ScCu<sub>2</sub>InO<sub>4</sub> (P-3m1), Zn on the In site, 1-in-4 doping, with -1% equibiaxial strain parallel to (0001)
functional: PBEsol
lattice parameter along the a axis: 3.220 Å
unit-cell edge length c: 11.41 Å
average nearest-neighbor distance at the 6-coordinate dopant site: 2.120 Å
change in average atomic volume: -0.607 %

CoNiCu (P3m1)
functional: PBEsol
lattice parameter along the a axis: 2.462 Å
unit-cell edge length c: 6.100 Å
crystal density: 9.394 g/cm^3
average nearest-neighbor distance ⟨d<sub>NN</sub>⟩: 2.434 Å
minimum nearest-neighbour distance: 2.419 Å

Hf<sub>2</sub>VC<sub>3</sub> (P2/m), Sc on the Hf site (site 2 of 3), 25% Sc-doped
functional: r2SCAN
lattice parameter along the a axis: 5.494 Å
unit cell dimension b: 3.174 Å
unit-cell edge length c: 7.786 Å
average nearest-neighbor distance at the 6-coordinate dopant site: 2.350 Å
change in average atomic volume: -0.056 %

RuCoSi4 (C2/m)
functional: PBEsol
lattice parameter along the a axis: 12.41 Å
unit cell dimension b: 3.732 Å
unit-cell edge length c: 6.975 Å
crystal density: 5.620 g/cm^3
average nearest-neighbor distance ⟨d<sub>NN</sub>⟩: 2.296 Å
β angle of the conventional unit cell: 95.05 °

VTaC<sub>2</sub> (R-3m)
functional: PBEsol
lattice parameter along the a axis: 3.055 Å
unit-cell edge length c: 14.77 Å
crystal density: 10.68 g/cm^3
average nearest-neighbor distance ⟨d<sub>NN</sub>⟩: 2.134 Å
minimum nearest-neighbour distance: 2.116 Å

Ta<sub>3</sub>Hf<sub>2</sub>C<sub>5</sub> (I4/mmm), O on the C site (next to 6 Ta), 4% O-doped
functional: r2SCAN
lattice parameter along the a axis: 3.211 Å
unit-cell edge length c: 22.63 Å
average nearest-neighbor distance at the 6-coordinate dopant site: 2.418 Å
change in average atomic volume: 0.417 %

Al<sub>3</sub>As<sub>2</sub>Sb (I-4m2), Zn on the Al site (next to 4 As), 1 out of 15
functional: PBEsol
lattice parameter along the a axis: 4.104 Å
unit-cell edge length c: 17.71 Å
average nearest-neighbor distance at the 4-coordinate dopant site: 2.465 Å
change in average atomic volume: -0.338 %

Sr<sub>2</sub>TiSnO<sub>6</sub> (I4/m), Sb on the Sn site, 1 out of 4
functional: PBE
lattice parameter along the a axis: 5.665 Å
unit-cell edge length c: 8.144 Å
average nearest-neighbor distance at the 6-coordinate dopant site: 2.098 Å
change in average atomic volume: 0.690 %

CaGaGe (P6<sub>3</sub>/mmc), Si on the Ge site, 1 out of 12
functional: PBEsol
lattice parameter along the a axis: 4.216 Å
unit-cell edge length c: 16.85 Å
average nearest-neighbor distance at the 3-coordinate dopant site: 2.499 Å
change in average atomic volume: -0.332 %

MoS2, W substituting for Mo in a sheet, 1 in 12
functional: PBE
lattice parameter along the a axis: 3.183 Å
geometric thickness (center to center of the outermost atoms): 3.130 Å
average nearest-neighbor distance at the 6-coordinate dopant site: 2.413 Å
ΔA<sub>atom</sub>/A<sub>atom</sub>: 0.019 %

Co<sub>4</sub>Al<sub>3</sub>Fe (Im-3m)
functional: PBE
lattice parameter along the a axis: 5.699 Å

Ga<sub>3</sub>Al<sub>2</sub>As<sub>2</sub>Sb<sub>3</sub> (Cm)
functional: PBEsol
lattice parameter along the a axis: 21.82 Å
unit cell dimension b: 4.211 Å
unit-cell edge length c: 5.941 Å
crystal density: 4.919 g/cm^3
average nearest-neighbor distance ⟨d<sub>NN</sub>⟩: 2.521 Å
β angle of the conventional unit cell: 105.8 °